Calculations on a free-standing (111) slab of polar orthorhombic (Pca21) ZrO2 with 3 cation layers (polar axis [001], no adsorbates) with r2SCAN+rVV10 (remark: not checked against measurements; includes the effect of the field from its faces' net charge) yield an excess stress per surface in the direction of the 7.17 Å cell edge (positive values tensile) of 3.10 N/m, an excess in-plane normal force per unit width per face perpendicular to the 7.17 Å cell edge (positive in tension) of 2.44 N/m and an abs. excess shear stress (per face, along the 7.17 Å cell axis) of 0.27 N/m.